Calculated properties

| Formula | Space group | System | Method | Remark | Result |
|---|---|---|---|---|---|
| niobium disilicide | P6222 | gallium substitutional on silicon | PBEsol on r²SCAN geometries | not checked against measurements | Ga impurity formation energy, referenced to bulk Ga and bulk Si 0.52 eV |
| 2H-aluminum nitride | - | pair made of a carbon substitutional on nitrogen and an aluminum vacancy, total magnetization (μB): 1 for q = -1, 0 for q = -2 | r2SCAN | one charge is never the lowest (negative U); this method missed its lab check | transition level ε(−/2−) measured from the VBM 1.91 eV; transition level ε(−/2−) measured down from the CBM 2.99 eV |
| zinc blende indium phosphide | - | pair made of a silicon substitutional on indium and a phosphorus vacancy, charge +1, spin 1/2, about Cs symmetry, nucleus: In with 3 P at 2.59 to 2.67 Å and 1 In at 3.22 Å, 4.13 Å from the atom with the most spin, mean of 2 alike | DD-PBE0 on HSE06 geometries | the isotropic part lacks core polarization | ¹¹⁵In isotropic hyperfine constant 230 MHz; anisotropic ¹¹⁵In hyperfine interaction constant b (A∥ = a + 2b) 6.71 MHz |
| reaction Pt(CH3)2(CO)2* → Pt(CH3)2(CO)* + CO* on Si-terminated PtSi(011) (axes b < a < c) precovered with 3.8 CH3 per nm² | - | A = 1.58 nm² | rev-vdW-DF2 | this method missed its lab check on clean surfaces' barriers | ETS − EIS, with the adsorbed reactant as initial state 0.22 eV; ETS − E(gas-phase reactant) -1.04 eV; ΔETS relative to the clean surface (gas-phase reference for both) -0.21 eV |
| electron-induced gas-phase heterolytic cleavage of YCl2(NiPr2) to YCl2⁻ and NiPr2⁺ with rearrangement of the cation | - | - | PBE0-D3(BJ)//ωB97X-D3(BJ) | not checked against measurements | thermodynamic threshold energy at 0 K 7.09 eV |
| hafnium silicate | I41/amd | pair made of a fluorine substitutional on oxygen and an oxygen vacancy, charge -2, spin 1/2, about Cs symmetry, nucleus: O with 1 Si at 1.62 Å and 2 Hf at 2.11 to 2.25 Å, 3.91 Å from the atom with the most spin, mean of 2 alike | PBEsol on HSE06 geometries | - | ¹⁷O isotropic hyperfine coupling constant -12.1 MHz; ¹⁷O anisotropic hfi parameter (A∥ − a)/2 -1.55 MHz; atomic spin population (Voronoi partitioning) 0.025 electrons |
| amorphous gallium-zinc oxide (1:1 Ga:Zn) | - | O atom (neighbours Ga at 1.85 Å (which has 4 O), Ga at 1.88 Å (5 O), Zn at 1.95 Å (4 O)), sample 1, generated by quenching, no defect introduced, smeared by 1 eV, energy axis anchored to the peak position measured for ZnO | LAK with a full core hole on r²SCAN geometries | such values missed their lab check; a learned potential made the glass | E_onset (O K-edge, σ = 0.25 Mb) 532.77 eV; normalized first moment of the O K-edge XAS spectrum over 528–548 eV 538.99 eV; 1st peak energy in O K-XANES (of 3 peaks) 534.5 eV; O K-edge photoabsorption peak location (no. 2 of 3) 537.6 eV; oxygen K-edge NEXAFS peak position (3rd peak out of 3) 540.1 eV |
| reaction AlH3(N(CH3)3)* → AlH3* + N(CH3)3* on Al/Rh-terminated RhAl(110) precovered with 5.9 Cl per nm² | - | A = 1.01 nm² | optB88-vdW//rev-vdW-DF2 | the same calculation in rev-vdW-DF2 missed its lab check on clean surfaces' barriers; the layer rearranges into a higher form than its reference, and a lower one may exist; the barrier may be too high, as the path starts above the reactants' lowest state; only an estimate, as no saddle converged | ETS − EIS, with the adsorbed reactant as initial state 1.16 eV |
| rutile-structured SnO2 (110) surface without adsorbates | - | etch step *OH + *OH → *O + H2O(g) (H2O forming from OH and a neighbouring OH; once the site has reacted with 2 HCl), in-plane cell area of 1.29 nm² | HSE06-D3(BJ)//r²SCAN+rVV10 | not checked against measurements; a better way to the gas may need less; sensitive to the slab's thickness | energy required to desorb the volatile reaction product 1.86 eV |
| layer of adsorbed methylcyclopentadienyl on Rh(100) | - | A = 1.82 nm² | rev-vdW-DF2 | not checked against measurements | integral formation energy per adsorbate at 0.6 nm⁻², CH4(g)/H2(g) references 3.56 eV; integral formation energy per adsorbate at 1.1 nm⁻², CH4(g)/H2(g) references 3.60 eV; integral formation energy per adsorbate at 1.7 nm⁻², CH4(g)/H2(g) references 3.64 eV; integral formation energy per adsorbate at 2.2 nm⁻², CH4(g)/H2(g) references 3.67 eV; integral formation energy per adsorbate at 2.8 nm⁻², CH4(g)/H2(g) references 3.78 eV |
| RP-structured Ba4Ti3O10 | - | (001) film at -2% biaxial strain, space group Fmm2, the ideal Ruddlesden-Popper cell's axes a ≤ b, single domain at 0 K and fixed strain | r²SCAN+rVV10 with PBEsol's Born charges and ε∞ | this method missed its lab check; functionals disagree on whether it's polar; the soft mode is very sensitive to the pseudopotentials; the cell is polar, so this may be a frozen ferroelectric's response | ⟨εs⟩ 232; total (electronic + ionic) out-of-plane dielectric constant 60.3; static dielectric constant along a 318; zero-frequency dielectric constant for E ∥ b 318; static permittivity parallel to the c axis 60.3 |
| wurtzite ZnO | P63mc | K on Zn's site, charge -1 | r2SCAN | - | on-site spring constant k_min of potassium in the most compliant direction 7.2 eV/Å²; intermediate principal value of the onsite force-constant tensor Φii of the potassium atom 7.3 eV/Å²; on-site IFC of K (stiffest axis) 7.3 eV/Å² |